Calculated properties

scalar-relativistic CCSD(T) gives a two-atom system of uncharged Al and Ar in free space (ΔE = E_pair − ΣE_atom, lowest electronic state identified) (remark: not checked against measurements) an interatomic potential energy U(r) at r = 1.6 Å of 7.670 eV, an interatomic potential energy U(r) at r = 1.8 Å of 3.841 eV, an interatomic potential energy U(r) at r = 2 Å of 2.047 eV, an interatomic potential energy U(r) at r = 2.2 Å of 1.140 eV, an interatomic potential energy U(r) at r = 2.4 Å of 0.643 eV and an interatomic potential energy U(r) at r = 2.6 Å of 0.354 eV.

HISS gives a near-interface O vacancy in HfO2/SiO2/strained Si0.75Ge0.25(001) (in-plane lattice constant of Si) (2.6 Å into the amorphous SiO2 from interface 1, the upper (001) face of Si0.75Ge0.25 against SiO2, total charge 0, reaction: among the atoms of Si-Si + H2, a step that breaks H-H and forms Hf-O, Si-H and Si-H) (remark: one path at one site in one model; the reactants have a lower arrangement; not checked against measurements) an energy difference between final and initial states, E_f − E_i of -2.64 eV.

PBEsol on HSE06 geometries predicts that chromium incorporated on the gallium sublattice (CrGa) in InGaZnO4 (P2/m) (Ga and Zn ordered in rows, charge +2, spin 1/2, about Cs symmetry, nucleus: Cr with 5 O at 1.63 to 2.15 Å, part of the defect and with the most spin) has a net spin within the atom's Voronoi cell of 0.914 electrons.

optB88-vdW//rev-vdW-DF2 gives the reaction Mo(C6H6)* → Mo(cyclo[CCHCHCHCHCH])* + H* on Si-terminated tetragonal MoSi2(112) (remark: the same calculation in rev-vdW-DF2 missed its lab check) a forward activation barrier from the adsorbed reactant of 1.93 eV.

transition-state theory with Eckart tunneling on ωB97M-V//ωB97X-D3(BJ) predicts that the gas-phase reaction Si(CH3)3(N(CH3)2) + Si(NH2)4 → Si(CH3)3(NHSi(NH2)3) + HN(CH3)2 (second reactant: a molecular model of an amino group; surface modeled: silicon nitride) (remark: not checked against measurements) has a log10 of the per-collision reaction probability at 100 °C in the high-pressure limit of -24.6, a log10 of the per-collision reaction probability at 200 °C in the high-pressure limit of -20.9, a log10 of the per-collision reaction probability at 300 °C in the high-pressure limit of -18.5 and a log10 of the per-collision reaction probability at 400 °C in the high-pressure limit of -16.7.

HSE06 + transition-state theory with r²SCAN prefactors gives an O vacancy in amorphous In-Zn oxide (In:Zn = 5:1) (mean over samples) (remark: a learned potential made the glass; not checked against measurements) a log10 of the defect diffusivity in cm²/s, charge +2, 100 °C of -17.1, a log10 of the defect diffusivity in cm²/s, charge +2, 200 °C of -13.8, a log10 of the defect diffusivity in cm²/s, charge +2, 300 °C of -11.6 and a log10 of the defect diffusivity in cm²/s, charge +2, 400 °C of -10.2.

r²SCAN gives PdBe5 (F-43m) (relaxed using the r2SCAN functional) a specific Sharvin conductance, (001) plane of 0.314 ×10¹⁵ S/m², a specific Sharvin conductance, (110) plane of 0.304 ×10¹⁵ S/m² and a specific Sharvin conductance, (111) plane of 0.303 ×10¹⁵ S/m².

r²SCAN+rVV10 predicts that CpH adsorbed on bare Mo(110) (coverage 0.89 per nm², intact) has a minimum C-Mo distance between adsorbate C and surface Mo of 2.24 angstrom, a largest Δd(C-C) on adsorption of 0.116 angstrom and a largest change in d(C–H) from the free to the adsorbed molecule of 0.026 angstrom.